Simulation summary

When Si-site Au (AuSi) in 3C-SiC (3C polytype, charge -2, spin 1/2, about Cs symmetry, nucleus: Au with 4 C at 2.14 to 2.15 Å, part of the defect, 2.14 Å from the atom with the most spin) is calculated with HSE06 (remark: transition-metal guests' couplings missed their lab check; the orbital term is left out, and may be large), the principal ¹⁹⁷Au hyperfine value (smallest in size) is -24.4 MHz, the principal ¹⁹⁷Au hyperfine value (middle in size) is -82.8 MHz, the principal ¹⁹⁷Au hyperfine value (largest in size) is -91.4 MHz and the core-polarization part of the isotropic ¹⁹⁷Au hyperfine coupling is -23.2 MHz.

When an Au–Cr defect pair (Au_Si–Cr_i) in Si (charge -1, spin 2, about Cs symmetry, nucleus: Au with 4 Si at 2.32 to 2.48 Å and 1 Cr at 2.59 Å, part of the defect, 2.59 Å from the atom with the most spin) is calculated with HSE06 (remark: transition-metal guests' couplings missed their lab check; sensitive to the k-mesh; rough, as it's sensitive to the k-mesh), the principal ¹⁹⁷Au hyperfine value (smallest in size) is 2.75 MHz, the principal ¹⁹⁷Au hyperfine value (middle in size) is 10.7 MHz, the principal ¹⁹⁷Au hyperfine value (largest in size) is 11.8 MHz and the core-polarization part of the isotropic ¹⁹⁷Au hyperfine coupling is 0.21 MHz.